intermetallic Co$_{2}$Al$_{5}$(1 0 0) (C2/m), slab thickness = 8.4 Å by DFT-PBE → mean distance to the nearest neighbour 2.545 Å, distance between the film's outermost nuclei 8.235 Å, shortest distance between two atoms 2.499 Å
CsI3 (Pnma), (001) surface, 15.7 Å film by DFT-r2SCAN → mean distance to the nearest neighbour 3.154 Å, distance between the film's outermost nuclei 15.21 Å, shortest distance between two atoms 2.827 Å
LaFeGe$_{3}$ (lanthanum iron germanide) (I4mm), (1 0 0)-oriented surface, slab thickness = 6.5 Å by DFT-PBEsol → mean distance to the nearest neighbour 2.501 Å, distance between the film's outermost nuclei 4.507 Å, shortest distance between two atoms 2.282 Å
AlGa$_{2}$P$_{2}$As(0 1 0) (Cm), slab thickness = 5.9 Å by DFT-PBEsol → mean distance to the nearest neighbour 2.356 Å, distance between the film's outermost nuclei 4.473 Å, shortest distance between two atoms 2.320 Å
Nb$_{2}$CSb MAX phase(11$\bar{2}$0), slab thickness = 5.0 Å by DFT-r2SCAN → mean distance to the nearest neighbour 2.302 Å, distance between the film's outermost nuclei 4.138 Å, shortest distance between two atoms 2.089 Å
ScNbC$_{2}$ (scandium niobium carbide) (R$\bar{3}$m), (11$\bar{2}$0)-oriented surface, slab thickness = 7.9 Å by DFT-PBEsol → mean distance to the nearest neighbour 2.155 Å, distance between the film's outermost nuclei 6.316 Å, shortest distance between two atoms 2.054 Å
Ti$_{2}$N$_{2}$O(0 1 0) (Cmc2$_{1}$), slab thickness = 6.1 Å by DFT-PBE → mean distance to the nearest neighbour 1.809 Å, distance between the film's outermost nuclei 5.856 Å, shortest distance between two atoms 1.762 Å
CaBeZnGe$_{2}$ (calcium beryllium zinc germanide) (P4/nmm), (1 0 0)-oriented surface, slab thickness = 8.1 Å by DFT (LDA) → mean distance to the nearest neighbour 2.468 Å, distance between the film's outermost nuclei 6.341 Å, shortest distance between two atoms 2.238 Å
InGaAlAs$_{3}$ (indium gallium aluminum arsenide) (Imm2), (0 1 0)-oriented surface, slab thickness = 8.3 Å by DFT-PBE → mean distance to the nearest neighbour 2.508 Å, distance between the film's outermost nuclei 6.870 Å, shortest distance between two atoms 2.448 Å
intermetallic TiGa$_{3}$(1 1 1) (Pm$\bar{3}$m), slab thickness = 6.8 Å by DFT-r2SCAN → mean distance to the nearest neighbour 2.728 Å, distance between the film's outermost nuclei 4.995 Å, shortest distance between two atoms 2.639 Å
TaNbO5 (Pmn21), (100) surface, 3.8 Å film by DFT (LDA) → mean distance to the nearest neighbour 1.851 Å, distance between the film's outermost nuclei 2.250 Å, shortest distance between two atoms 1.807 Å
MoP (molybdenum phosphide) (P6$_{3}$/mmc), (10$\bar{1}$0)-oriented surface, slab thickness = 11.0 Å by DFT (LDA) → mean distance to the nearest neighbour 2.373 Å, distance between the film's outermost nuclei 10.14 Å, shortest distance between two atoms 2.286 Å
Pb3SO6 (P21/m), sheet, 1 layer by rev-vdW-DF2 → mean distance to the nearest neighbour 1.900 Å, height between the outermost atoms 6.434 Å, lattice constant a 5.796 Å, lattice constant b 7.179 Å
RbNaTiF$_{6}$ (rubidium sodium titanium fluoride) (F$\bar{4}$3m), (1 1 0)-oriented surface, slab thickness = 12.0 Å by DFT-PBE → mean distance to the nearest neighbour 2.040 Å, distance between the film's outermost nuclei 11.62 Å, shortest distance between two atoms 1.825 Å
Li2HfO3 (C2/c), (010) surface, 4.5 Å film by DFT-PBEsol → mean distance to the nearest neighbour 2.025 Å, distance between the film's outermost nuclei 3.207 Å, shortest distance between two atoms 1.942 Å
Zr2Ti3N5 (C2/m), (001) surface, 9.8 Å film by DFT-PBEsol → mean distance to the nearest neighbour 2.052 Å, distance between the film's outermost nuclei 8.708 Å, shortest distance between two atoms 1.966 Å
NiPtGeSi(0 1 0) (Pmc2$_{1}$), slab thickness = 11.8 Å by DFT-PBEsol → mean distance to the nearest neighbour 2.338 Å, distance between the film's outermost nuclei 10.27 Å, shortest distance between two atoms 2.302 Å
MoWGe$_{2}$Si$_{2}$(1 0 0) (C2/m), slab thickness = 4.0 Å by DFT-PBEsol → mean distance to the nearest neighbour 2.523 Å, distance between the film's outermost nuclei 3.116 Å, shortest distance between two atoms 2.504 Å
TaVO5 (P21/m), (010) surface, 9.3 Å film by DFT-PBEsol → mean distance to the nearest neighbour 1.791 Å, distance between the film's outermost nuclei 8.541 Å, shortest distance between two atoms 1.593 Å
K$_{2}$TiF$_{6}$ (potassium titanium fluoride) (P$\bar{3}$m1), (10$\bar{1}$0)-oriented surface, slab thickness = 15.1 Å by DFT-PBE → mean distance to the nearest neighbour 2.100 Å, distance between the film's outermost nuclei 13.27 Å, shortest distance between two atoms 1.871 Å
MnPtS$_{4}$ (manganese platinum sulfide) (P2/m), freestanding sheet, thickness 1 layer by rev-vdW-DF2 → mean distance to the nearest neighbour 2.351 Å, height between the outermost atoms 2.609 Å, lattice constant a 3.439 Å, lattice constant b 5.923 Å
SiS$_{2}$, (110) slab, around 10 angstroms thick, outermost sulfur swapped out for tellurium by DFT-PBE → mean distance to the nearest neighbour 2.169 Å, height between the outermost atoms 10.58 Å, distance from a replaced site to the nearest atom of the rest of the film 2.310 Å
PtNiSi$_{2}$ (platinum nickel silicide) (Pmn2$_{1}$), (0 1 0)-oriented surface, slab thickness = 10.8 Å by DFT-PBE → mean distance to the nearest neighbour 2.349 Å, distance between the film's outermost nuclei 9.710 Å, shortest distance between two atoms 2.299 Å
CsFe$_{2}$As$_{2}$ (cesium iron arsenide) (I4/mmm), (1 0 1)-oriented surface, slab thickness = 3.6 Å by DFT-PBEsol → mean distance to the nearest neighbour 2.565 Å, distance between the film's outermost nuclei 2.692 Å, shortest distance between two atoms 2.305 Å
TiPdSi (titanium palladium silicide) (F$\bar{4}$3m), (1 1 0)-oriented surface, slab thickness = 4.1 Å by DFT-PBEsol → mean distance to the nearest neighbour 2.421 Å, distance between the film's outermost nuclei 2.286 Å, shortest distance between two atoms 2.378 Å
CdHgSeTe (P3m1), (11-20) surface, 8.9 Å film by DFT-PBEsol → mean distance to the nearest neighbour 2.646 Å, distance between the film's outermost nuclei 7.447 Å, shortest distance between two atoms 2.575 Å
SrSnP (strontium tin phosphide), (001) slab, approximately 9 Å thick, indexed in the ordered unit cell, with Si on the outermost Sn sites by DFT-PBEsol → mean distance to the nearest neighbour 2.397 Å, height between the outermost atoms 6.695 Å, distance from a replaced site to the nearest atom of the rest of the film 2.122 Å
ScAgGe (scandium silver germanide) (P$\bar{6}$2m), (10$\bar{1}$0)-oriented surface, slab thickness = 9.8 Å by DFT-PBEsol → mean distance to the nearest neighbour 2.671 Å, distance between the film's outermost nuclei 8.742 Å, shortest distance between two atoms 2.582 Å
HfTaN$_{2}$ (hafnium tantalum nitride) (P$\bar{6}$m2), (11$\bar{2}$0)-oriented surface, slab thickness = 6.0 Å by DFT-r2SCAN → mean distance to the nearest neighbour 2.087 Å, distance between the film's outermost nuclei 4.484 Å, shortest distance between two atoms 1.989 Å
rutile NiF$_{2}$(0 0 1), slab thickness = 7.7 Å by DFT-PBEsol (remark: doubtful) → mean distance to the nearest neighbour 1.874 Å, distance between the film's outermost nuclei 5.936 Å, shortest distance between two atoms 1.836 Å
epsilon-FeSi(0 0 1), slab thickness = 11.0 Å by DFT-PBEsol (remark: doubtful) → mean distance to the nearest neighbour 2.281 Å, distance between the film's outermost nuclei 9.578 Å, shortest distance between two atoms 2.263 Å
InAlSb2 (P3m1), (11-20) surface, 4.5 Å film by DFT-r2SCAN → mean distance to the nearest neighbour 2.669 Å, distance between the film's outermost nuclei 3.008 Å, shortest distance between two atoms 2.628 Å